DFT results

optB86b-vdW predicts that a bilayer of GaSe-type Ga2SSe (Se-Ga-Ga-S from the bottom) on GaSe-type Ga2SSe (S-Ga-Ga-Se from the bottom) midway between AbbA BccB and AbbA CaaC stacking (sites lettered from the bottom, anions in capitals) (remark: not checked against measurements; sensitive to the choice of valence shells) has an energy relative to AbbA BccB stacking of 13.03 meV per unit cell and an interlayer spacing between the facing atomic planes of 3.354 Å.

optB86b-vdW predicts that a bilayer of GaSe-type GaInS2 (S-Ga-In-S from the bottom) on GaSe-type GaInS2 (S-In-Ga-S from the bottom) midway between AbbA BccB and AbbA CaaC stacking (sites lettered from the bottom, anions in capitals) (remark: not checked against measurements) has an energy relative to AbbA BccB stacking of 17.39 meV per unit cell and an interlayer spacing between the facing atomic planes of 3.179 Å.